Simulation summary

PdInSn in F-43m
functional: DFT-PBEsol
remark: without LO-TO splitting
highest zone-center phonon frequency: 150 cm⁻¹